Relaxed structures from a DFT study of Ta on Sn's site next to a vacancy of Sn in SnO2 (P42/mnm)

They can include metastable forms and reference structures, such as a clean host or a free molecule. Learned potentials proposed many of the starting structures, and made any amorphous part.

A periodic cell (O80Sn38Ta, charge -2, net moment 1 μB), relaxed in HSE06:
119
Lattice="9.5091 -4.7546 -6.3757 -4.7546 -9.5091 6.3757 -9.5091 4.7546 -6.3757" pbc="T T T"
Ta 0.001 -0.001 -12.581
O 0.994 -0.991 -11.419
O 1.477 -3.336 -9.576
O -1.503 -1.505 -9.584
O -3.325 1.502 -9.572
O -3.857 -5.695 -7.958
O -0.923 -3.867 -7.953
O 3.809 -3.834 -7.981
Sn -2.328 -2.339 -8.015
Sn 2.338 -2.346 -7.965
O -3.852 -0.923 -7.962
O -5.674 0.927 -7.981
O 0.985 -0.963 -7.855
O -3.318 -8.071 -6.378
O 3.294 -6.211 -6.38
Sn -0.002 -4.77 -6.368
Sn -4.756 -4.724 -6.382
Sn 4.733 -4.731 -6.381
O -3.296 -3.278 -6.404
O 6.141 -3.242 -6.394
O -6.216 -1.461 -6.377
O -1.462 -1.451 -6.359
Sn 0.096 -0.091 -6.384
Sn -4.763 -0.001 -6.386
O -8.004 1.38 -6.384
O -3.284 1.452 -6.397
O -1.467 -6.229 -6.347
O 1.49 -3.36 -6.345
O -5.749 -8.517 -5.038
O -0.913 -8.599 -4.784
O 3.815 -8.593 -4.791
Sn -7.138 -7.118 -4.796
Sn 2.376 -7.131 -4.781
O 0.93 -5.679 -4.777
O 5.656 -5.663 -4.806
O -3.832 -5.637 -4.804
O -5.674 -3.815 -4.769
O -0.913 -3.818 -4.784
O 3.826 -3.846 -4.761
Sn -7.137 -2.378 -4.781
Sn -2.381 -2.375 -4.793
Sn 2.388 -2.394 -4.772
O -8.6 -0.947 -4.777
O -3.84 -0.921 -4.783
O -5.661 0.915 -4.788
Sn -7.128 2.363 -4.78
Sn -2.41 -7.152 -4.733
Sn 7.147 -7.11 -4.743
O 0.949 -0.943 -4.718
O -1.421 -11.006 -3.201
Sn -0.005 -9.531 -3.192
Sn 4.748 -9.514 -3.19
O 1.453 -8.062 -3.194
O 6.167 -8.1 -3.185
O -3.299 -7.972 -3.186
O -6.197 -6.21 -3.19
O -1.414 -6.168 -3.184
O 3.301 -6.214 -3.188
Sn -4.735 -4.761 -3.189
Sn 4.776 -4.76 -3.187
Sn -9.542 -4.729 -3.195
Sn 0.003 -4.744 -3.185
O -8.065 -3.295 -3.187
O -3.295 -3.288 -3.184
O 1.461 -3.305 -3.172
O -10.972 -1.456 -3.188
O -6.212 -1.452 -3.19
O -1.463 -1.451 -3.184
Sn -9.517 0.015 -3.19
Sn -4.756 0.01 -3.186
O -3.277 1.444 -3.197
Sn 2.401 -11.901 -1.59
O 0.945 -10.436 -1.612
O -0.897 -8.605 -1.588
O 3.813 -8.589 -1.6
Sn -2.4 -7.172 -1.634
Sn -7.176 -7.056 -1.616
Sn 2.37 -7.136 -1.599
O 0.928 -5.683 -1.596
O -8.595 -5.627 -1.604
O -3.825 -5.639 -1.579
O -10.446 -3.827 -1.583
O -5.682 -3.822 -1.604
O -0.904 -3.807 -1.583
Sn -11.897 -2.368 -1.579
Sn -7.137 -2.372 -1.597
Sn -2.371 -2.365 -1.583
Sn 2.36 -2.365 -1.578
O -8.602 -0.942 -1.598
O -3.834 -0.91 -1.591
O 0.907 -0.905 -1.551
O -5.896 -8.666 -1.42
O -1.391 -11.014 0.034
O 3.255 -10.891 -0.013
Sn 0.013 -9.531 -0.008
O 1.456 -8.058 0.001
O -3.321 -8.033 0.003
O -10.895 -6.261 -0.011
O -6.224 -6.177 -0.015
O -1.461 -6.226 -0.027
Sn -9.513 -4.753 0.013
Sn -0.001 -4.775 -0.005
Sn -4.747 -4.732 -0.003
O -8.058 -3.296 -0.002
O -3.294 -3.272 0.016
O -1.439 -1.431 -0.008
O 0.934 -10.4 1.614
O -5.643 -8.611 1.585
O -0.932 -8.584 1.579
Sn -7.094 -7.155 1.58
Sn -2.386 -7.123 1.58
O -8.559 -5.688 1.588
O -3.849 -5.683 1.582
O -0.927 -3.864 1.571
O -1.451 -10.964 3.202
Sn -4.754 -9.505 3.221
O -3.293 -8.047 3.193
O -6.192 -6.227 3.18
O -5.659 -8.6 4.821

A periodic cell (O80Sn38Ta, charge -3), relaxed in HSE06:
119
Lattice="9.5091 -4.7546 -6.3757 -4.7546 -9.5091 6.3757 -9.5091 4.7546 -6.3757" pbc="T T T"
Ta -0.001 0 -12.604
O 0.987 -0.996 -11.438
O 1.472 -3.337 -9.58
O -1.509 -1.504 -9.596
O -3.329 1.493 -9.582
O -3.849 -5.705 -7.962
O -0.926 -3.866 -7.959
O 3.801 -3.832 -7.983
Sn -2.329 -2.323 -8.016
Sn 2.333 -2.344 -7.965
O -3.862 -0.912 -7.963
O -5.698 0.921 -7.987
O 0.982 -0.993 -7.837
Sn -0.001 0 -6.492
O -3.309 -8.077 -6.391
O -1.461 -6.229 -6.362
O 3.288 -6.203 -6.381
Sn 0 -4.766 -6.374
Sn -4.751 -4.733 -6.385
Sn 4.72 -4.717 -6.377
O -3.302 -3.285 -6.411
O 6.143 -3.244 -6.391
O -6.215 -1.455 -6.378
O -1.48 -1.465 -6.361
Sn -4.766 0.019 -6.383
O -8.013 1.383 -6.39
O 1.502 -3.383 -6.347
O -3.377 1.51 -6.346
O -5.743 -8.513 -5.063
O -0.889 -8.599 -4.811
O 3.831 -8.576 -4.781
Sn -7.131 -7.12 -4.783
Sn 2.376 -7.132 -4.781
O 0.922 -5.688 -4.781
O 5.642 -5.665 -4.811
O -3.827 -5.645 -4.808
O -5.665 -3.807 -4.78
O -0.92 -3.825 -4.79
O 3.807 -3.831 -4.762
Sn -7.133 -2.377 -4.783
Sn -2.387 -2.376 -4.801
Sn 2.354 -2.359 -4.788
O -8.6 -0.947 -4.78
O -3.851 -0.923 -4.78
O 0.912 -0.918 -4.778
O -5.694 0.899 -4.776
Sn -7.135 2.365 -4.783
Sn -2.385 -7.153 -4.748
Sn 7.138 -7.111 -4.748
O -1.427 -11.002 -3.206
Sn -0.017 -9.519 -3.192
Sn 4.754 -9.52 -3.189
O 1.454 -8.055 -3.191
O 6.167 -8.099 -3.182
O -3.248 -8.005 -3.22
O -6.228 -6.172 -3.205
O -1.415 -6.164 -3.182
O 3.299 -6.208 -3.191
Sn -9.505 -4.765 -3.185
Sn -4.747 -4.772 -3.193
Sn -0.001 -4.743 -3.189
Sn 4.77 -4.744 -3.192
O -8.051 -3.302 -3.188
O -3.3 -3.296 -3.19
O 1.443 -3.291 -3.185
O -10.965 -1.459 -3.19
O -6.214 -1.452 -3.188
O -1.473 -1.455 -3.188
Sn -9.518 0.017 -3.193
Sn -4.76 0.01 -3.185
Sn -0.001 0 -3.194
O -3.294 1.45 -3.182
Sn 2.399 -11.9 -1.586
O 0.942 -10.43 -1.612
O -0.894 -8.597 -1.587
O 3.817 -8.588 -1.601
Sn -7.089 -7.165 -1.589
Sn -2.427 -7.187 -1.64
Sn 2.376 -7.132 -1.6
O -8.557 -5.677 -1.608
O 0.936 -5.675 -1.6
O -3.83 -5.643 -1.583
O -10.421 -3.843 -1.586
O -5.664 -3.808 -1.603
O -0.908 -3.804 -1.586
Sn -11.884 -2.387 -1.589
Sn -7.133 -2.377 -1.597
Sn -2.382 -2.368 -1.589
Sn 2.354 -2.364 -1.586
O -8.602 -0.947 -1.603
O -3.845 -0.911 -1.586
O 0.901 -0.906 -1.572
O -5.738 -8.516 -1.462
O -1.38 -11.019 0.029
O 3.257 -10.892 -0.014
Sn 0.01 -9.528 -0.007
O 1.459 -8.055 -0.002
O -3.277 -8.044 0.014
O -10.9 -6.265 -0.015
O -1.455 -6.224 -0.036
O -6.259 -6.126 0.028
Sn -9.476 -4.792 -0.001
Sn -0.006 -4.776 -0.01
Sn -4.756 -4.743 0.002
O -8.044 -3.306 -0.005
O -3.295 -3.28 0.014
O -1.447 -1.432 -0.016
O 0.938 -10.408 1.6
O -5.669 -8.591 1.598
O -0.905 -8.586 1.596
Sn -7.11 -7.15 1.588
Sn -2.369 -7.133 1.575
O -8.563 -5.678 1.614
O -3.837 -5.684 1.586
O -0.93 -3.864 1.568
O -1.463 -10.959 3.194
O -3.283 -8.054 3.187
O -6.199 -6.218 3.191
O -5.657 -8.604 4.803

A periodic cell (O80Sn38Ta, charge -2, net moment 1 μB), relaxed in DD-r2SCAN (24.3% exact exchange):
119
Lattice="9.4416 -4.7208 -6.343 -4.7208 -9.4416 6.343 -9.4416 4.7208 -6.343" pbc="T T T"
Ta -0.002 0 -12.51
O 0.988 -0.984 -11.348
O 1.465 -3.317 -9.525
O -1.488 -1.487 -9.535
O -3.308 1.492 -9.52
Sn -2.308 -2.316 -7.972
O -3.829 -5.652 -7.917
O -0.921 -3.835 -7.91
O 3.779 -3.805 -7.939
Sn 2.324 -2.333 -7.923
O -3.822 -0.915 -7.92
O -5.638 0.922 -7.939
O 0.983 -0.959 -7.807
O -3.275 -3.253 -6.371
O 6.094 -3.219 -6.359
Sn -4.729 0.001 -6.352
O -3.266 1.444 -6.363
O -3.298 -8.011 -6.346
O -1.457 -6.181 -6.311
O 3.27 -6.163 -6.346
Sn -4.724 -4.687 -6.348
Sn -0.005 -4.735 -6.333
Sn 4.698 -4.697 -6.346
O 1.477 -3.339 -6.311
O -6.171 -1.447 -6.343
O -1.452 -1.433 -6.323
Sn 0.093 -0.088 -6.35
O -7.953 1.37 -6.349
O -5.713 -8.453 -5.001
O -0.913 -8.535 -4.757
O 3.784 -8.529 -4.764
Sn -7.092 -7.063 -4.768
Sn 2.356 -7.079 -4.755
O -3.804 -5.597 -4.779
O 0.922 -5.64 -4.75
O 5.616 -5.624 -4.78
O -0.911 -3.787 -4.757
Sn -7.088 -2.359 -4.755
Sn -2.366 -2.356 -4.768
O -8.541 -0.94 -4.751
O -3.813 -0.914 -4.757
O -5.625 0.91 -4.762
Sn -7.077 2.345 -4.753
Sn -2.399 -7.102 -4.706
Sn 7.098 -7.056 -4.717
O -5.637 -3.784 -4.743
O 3.795 -3.817 -4.735
Sn 2.368 -2.376 -4.746
O 0.942 -0.936 -4.692
O -1.408 -10.928 -3.183
Sn -0.008 -9.46 -3.174
Sn 4.713 -9.443 -3.171
O 1.438 -8.004 -3.176
O 6.122 -8.037 -3.167
O -3.289 -7.915 -3.167
O -6.157 -6.159 -3.171
O 3.278 -6.168 -3.17
O -1.409 -6.125 -3.166
Sn -9.478 -4.693 -3.176
Sn -4.703 -4.727 -3.171
Sn -0.001 -4.71 -3.167
Sn 4.741 -4.726 -3.169
O -8.012 -3.271 -3.169
O -3.277 -3.265 -3.167
O 1.447 -3.283 -3.155
O -10.895 -1.441 -3.17
O -6.168 -1.438 -3.171
O -1.453 -1.437 -3.166
Sn -9.453 0.017 -3.172
Sn -4.724 0.011 -3.168
O -3.259 1.435 -3.179
Sn 2.38 -11.812 -1.58
O 0.938 -10.359 -1.601
O -0.898 -8.541 -1.578
O 3.782 -8.523 -1.591
Sn -2.391 -7.123 -1.624
Sn 2.351 -7.084 -1.589
Sn -7.129 -7.005 -1.606
O -8.536 -5.584 -1.594
O -3.798 -5.599 -1.569
O 0.92 -5.644 -1.586
O -10.377 -3.795 -1.574
O -5.645 -3.792 -1.594
O -0.904 -3.779 -1.574
Sn -7.089 -2.354 -1.587
Sn -11.814 -2.347 -1.569
Sn -2.358 -2.348 -1.575
Sn 2.342 -2.349 -1.568
O -8.542 -0.936 -1.588
O -3.807 -0.905 -1.581
O 0.901 -0.901 -1.543
O -5.846 -8.598 -1.423
O -1.38 -10.935 0.036
O 3.232 -10.81 -0.011
Sn 0.009 -9.461 -0.006
O -3.305 -7.974 0.007
O 1.441 -8.001 0.003
O -10.818 -6.213 -0.009
O -1.453 -6.18 -0.026
O -6.179 -6.132 -0.014
Sn -9.449 -4.716 0.014
Sn -4.715 -4.696 -0.001
Sn -0.005 -4.741 -0.003
O -8.005 -3.273 0
O -3.275 -3.249 0.018
O -1.431 -1.421 -0.009
O 0.926 -10.324 1.607
O -5.608 -8.546 1.577
O -0.931 -8.519 1.573
Sn -7.048 -7.102 1.573
Sn -2.372 -7.07 1.574
O -8.499 -5.645 1.582
O -3.821 -5.64 1.577
O -0.926 -3.833 1.564
O -1.441 -10.884 3.187
Sn -4.723 -9.436 3.206
O -3.275 -7.989 3.179
O -6.149 -6.179 3.165
O -5.625 -8.534 4.796

A periodic cell (O80Sn38Ta, charge -3), relaxed in DD-r2SCAN (24.3% exact exchange):
119
Lattice="9.4416 -4.7208 -6.343 -4.7208 -9.4416 6.343 -9.4416 4.7208 -6.343" pbc="T T T"
Ta 0 -0.001 -12.532
O 0.984 -0.991 -11.368
O 1.464 -3.32 -9.53
O -1.489 -1.488 -9.547
O -3.31 1.483 -9.532
Sn -2.304 -2.3 -7.974
O -3.817 -5.665 -7.921
O -0.919 -3.836 -7.916
O 3.776 -3.805 -7.942
Sn 2.322 -2.333 -7.924
O -3.829 -0.908 -7.92
O -5.658 0.913 -7.945
O 0.981 -0.991 -7.789
Sn 0 -0.001 -6.455
O -3.285 -8.02 -6.36
Sn -4.714 -4.698 -6.352
O -3.276 -3.262 -6.379
O 6.099 -3.222 -6.357
O -7.958 1.37 -6.355
O -1.448 -6.183 -6.328
O 3.267 -6.158 -6.347
Sn 0 -4.734 -6.34
Sn 4.688 -4.685 -6.342
O 1.492 -3.363 -6.314
O -1.463 -1.452 -6.324
O -6.168 -1.443 -6.344
Sn -4.73 0.016 -6.349
O -3.354 1.499 -6.313
O -5.704 -8.452 -5.025
O -0.884 -8.535 -4.786
O 3.804 -8.512 -4.754
Sn -7.082 -7.067 -4.757
Sn 2.361 -7.082 -4.756
O 0.917 -5.651 -4.754
O -3.795 -5.607 -4.783
O 5.606 -5.628 -4.786
O -5.624 -3.778 -4.754
O -0.914 -3.799 -4.763
Sn -7.081 -2.361 -4.758
Sn -2.368 -2.361 -4.775
Sn 2.339 -2.345 -4.763
O -8.538 -0.944 -4.754
O -3.82 -0.919 -4.754
O 0.909 -0.914 -4.751
O -5.653 0.891 -4.751
Sn -7.08 2.345 -4.756
Sn -2.371 -7.105 -4.722
Sn 7.092 -7.059 -4.722
O 3.78 -3.805 -4.736
O -1.41 -10.926 -3.189
Sn -0.017 -9.45 -3.175
Sn 4.723 -9.451 -3.171
O -3.231 -7.955 -3.204
O 1.442 -8 -3.174
O 6.128 -8.039 -3.163
O 3.28 -6.163 -3.174
O -6.184 -6.123 -3.187
O -1.406 -6.124 -3.163
Sn -9.438 -4.731 -3.168
Sn -4.711 -4.739 -3.176
Sn -0.001 -4.713 -3.171
Sn 4.739 -4.713 -3.175
O -7.995 -3.281 -3.171
O -3.277 -3.276 -3.173
O 1.432 -3.272 -3.168
O -10.884 -1.446 -3.173
O -6.167 -1.441 -3.171
O -1.459 -1.444 -3.17
Sn -9.451 0.017 -3.176
Sn -4.724 0.009 -3.168
Sn 0 -0.001 -3.175
O -3.271 1.439 -3.165
Sn 2.383 -11.813 -1.577
O 0.938 -10.356 -1.602
O -0.891 -8.535 -1.578
O 3.791 -8.525 -1.592
Sn -7.042 -7.11 -1.581
Sn -2.416 -7.143 -1.631
Sn 2.361 -7.082 -1.591
O -8.495 -5.638 -1.598
O -3.801 -5.607 -1.573
O 0.931 -5.638 -1.592
O -10.347 -3.814 -1.577
O -5.622 -3.779 -1.594
O -0.903 -3.778 -1.578
Sn -11.797 -2.369 -1.58
Sn -7.081 -2.361 -1.588
Sn -2.365 -2.353 -1.58
Sn 2.339 -2.35 -1.577
O -8.539 -0.943 -1.594
O -3.814 -0.908 -1.577
O 0.899 -0.904 -1.564
O -5.701 -8.452 -1.446
O -1.366 -10.942 0.03
O 3.238 -10.813 -0.013
Sn 0.01 -9.459 -0.006
O -3.257 -7.991 0.019
O 1.448 -8 -0.001
O -10.82 -6.22 -0.014
O -1.444 -6.181 -0.036
O -6.212 -6.079 0.029
Sn -9.408 -4.758 0.001
Sn -4.72 -4.709 0.003
Sn -0.006 -4.745 -0.009
O -7.986 -3.285 -0.004
O -3.272 -3.26 0.015
O -1.435 -1.423 -0.017
O 0.933 -10.334 1.592
O -5.629 -8.528 1.592
O -0.9 -8.524 1.589
Sn -7.059 -7.097 1.58
Sn -2.352 -7.082 1.569
O -8.499 -5.638 1.607
O -3.806 -5.644 1.58
O -0.925 -3.836 1.56
O -1.449 -10.881 3.178
O -3.26 -7.999 3.173
O -6.152 -6.171 3.175
O -5.619 -8.539 4.779

A periodic cell (O80Sn38Ta, charge -2, net moment 1 μB), relaxed in r2SCAN:
119
Lattice="9.5192 -4.7596 -6.4013 -4.7596 -9.5192 6.4013 -9.5192 4.7596 -6.4013" pbc="T T T"
Ta -0.002 0 -12.629
O 0.99 -0.988 -11.453
O 1.477 -3.34 -9.614
O -1.493 -1.492 -9.624
O -3.332 1.505 -9.61
O -3.86 -5.701 -7.988
O -0.928 -3.866 -7.984
O 3.807 -3.832 -8.013
Sn -2.326 -2.33 -8.047
Sn 2.334 -2.344 -7.997
O -3.858 -0.924 -7.994
O -5.684 0.93 -8.012
O 0.963 -0.964 -7.896
O -3.325 -8.081 -6.403
O -1.469 -6.235 -6.369
O 3.296 -6.213 -6.404
Sn -0.006 -4.774 -6.392
Sn -4.761 -4.727 -6.406
Sn 4.733 -4.731 -6.406
O 1.486 -3.361 -6.372
O -3.301 -3.28 -6.431
O 6.144 -3.243 -6.418
O -6.225 -1.46 -6.401
O -1.465 -1.452 -6.378
Sn 0.079 -0.076 -6.414
Sn -4.77 -0.002 -6.411
O -8.015 1.38 -6.407
O -3.288 1.454 -6.419
O -5.753 -8.526 -5.048
O -0.919 -8.608 -4.803
O 3.818 -8.598 -4.806
Sn -2.418 -7.163 -4.751
Sn -7.148 -7.124 -4.814
Sn 2.377 -7.136 -4.799
Sn 7.156 -7.111 -4.76
O 0.929 -5.685 -4.795
O 5.661 -5.665 -4.825
O -3.837 -5.646 -4.821
O -5.68 -3.814 -4.788
O -0.919 -3.821 -4.801
O 3.824 -3.844 -4.779
Sn -7.147 -2.379 -4.798
Sn -2.388 -2.377 -4.81
Sn 2.382 -2.391 -4.791
O -8.612 -0.948 -4.794
O -3.847 -0.921 -4.8
O -5.668 0.921 -4.807
Sn -7.137 2.367 -4.799
O 0.944 -0.938 -4.742
O -1.426 -11.014 -3.212
Sn -0.008 -9.539 -3.203
Sn 4.755 -9.52 -3.2
O 1.451 -8.069 -3.206
O 6.176 -8.101 -3.195
O -3.313 -8.001 -3.196
O -6.204 -6.211 -3.206
O -1.424 -6.179 -3.195
O 3.303 -6.216 -3.2
Sn -4.743 -4.763 -3.2
Sn 4.779 -4.76 -3.2
Sn -9.549 -4.738 -3.204
Sn -0.002 -4.749 -3.196
O -8.074 -3.299 -3.197
O -3.302 -3.291 -3.193
O 1.456 -3.306 -3.185
O -10.984 -1.454 -3.198
O -1.466 -1.45 -3.194
O -6.22 -1.449 -3.201
Sn -9.53 0.017 -3.202
Sn -4.763 0.013 -3.197
O -3.283 1.448 -3.207
Sn 2.402 -11.91 -1.594
O 0.944 -10.445 -1.616
O -0.904 -8.611 -1.594
O 3.816 -8.594 -1.605
Sn -2.411 -7.181 -1.638
Sn -7.166 -7.075 -1.622
Sn 2.371 -7.142 -1.605
O 0.926 -5.69 -1.602
O -8.598 -5.64 -1.608
O -3.831 -5.647 -1.585
O -10.457 -3.832 -1.588
O -5.689 -3.822 -1.608
O -0.91 -3.81 -1.588
Sn -11.909 -2.371 -1.583
Sn -7.146 -2.373 -1.602
Sn -2.376 -2.365 -1.587
Sn 2.359 -2.367 -1.583
O -8.613 -0.942 -1.602
O -3.84 -0.909 -1.594
O 0.905 -0.905 -1.551
O -5.904 -8.678 -1.423
O -1.401 -11.019 0.032
O 3.257 -10.898 -0.01
Sn 0.01 -9.538 -0.006
O 1.454 -8.066 0.002
O -3.326 -8.041 0.007
O -10.907 -6.267 -0.009
O -6.231 -6.178 -0.01
O -1.465 -6.232 -0.026
Sn -9.521 -4.76 0.012
Sn -0.005 -4.78 -0.003
Sn -4.753 -4.735 0
O -8.068 -3.3 0
O -3.3 -3.274 0.019
O -1.441 -1.429 -0.007
O 0.933 -10.411 1.62
O -5.654 -8.614 1.598
O -0.934 -8.591 1.59
Sn -7.101 -7.157 1.591
Sn -2.389 -7.13 1.59
O -8.57 -5.695 1.598
O -3.852 -5.688 1.592
O -0.932 -3.863 1.578
O -1.456 -10.974 3.216
Sn -4.761 -9.514 3.236
O -3.298 -8.056 3.21
O -6.199 -6.228 3.197
O -5.666 -8.608 4.847
